Computed values

[r2SCAN+rVV10//rev-vdW-DF2] adlayer of tmeda on Al-terminated NiAl(100), 1.49 nm² cell, tmeda: tetramethylethylenediamine (remark: not checked against measurements): mean adsorption energy per adsorbate (negative if bound) (0.7 per nm²) = -1.96 eV, mean adsorption energy per adsorbate (negative if bound) (1.3 per nm²) = -1.82 eV, mean adsorption energy per adsorbate (negative if bound) (2.7 per nm²) = -1.27 eV
[RPBE//rev-vdW-DF2] adlayer of chd on Ir(100), 1.19 nm² cell, chd: 1,3-cyclohexadiene (remark: not checked against measurements; at best metastable in rev-vdW-DF2; a forced packing, past saturation): mean adsorption energy per adsorbate (negative if bound) (4.2 per nm²) = 0.37 eV, mean adsorption energy per adsorbate (negative if bound) (5.0 per nm²) = 1.34 eV
[r2SCAN+rVV10//rev-vdW-DF2] CO on Rh(100), supercell area of 1.16 nm² (remark: a forced packing, past saturation; lies above a mixture of thinner and denser layers in rev-vdW-DF2): mean adsorption energy per adsorbate (negative if bound) (14.6 per nm²) = -1.78 eV
[r2SCAN+rVV10//rev-vdW-DF2] adlayer of vtms on Al/Cu-terminated η2-CuAl(001) (axes b < c < a), 1.48 nm² cell, vtms: vinyltrimethylsilane, SiC5H12 (remark: not checked against measurements): mean adsorption energy per adsorbate (negative if bound) (0.7 per nm²) = -1.64 eV, mean adsorption energy per adsorbate (negative if bound) (1.4 per nm²) = -1.63 eV, mean adsorption energy per adsorbate (negative if bound) (2.0 per nm²) = -1.56 eV, mean adsorption energy per adsorbate (negative if bound) (2.7 per nm²) = -1.38 eV
[r2SCAN+rVV10//rev-vdW-DF2] an adlayer of NO on Al/Ru-terminated RuAl(110), 1.01 nm² cell (remark: not checked against measurements; the slab's lower magnetic state isn't used): mean adsorption energy per adsorbate (negative if bound) (13.8 per nm²) = -2.00 eV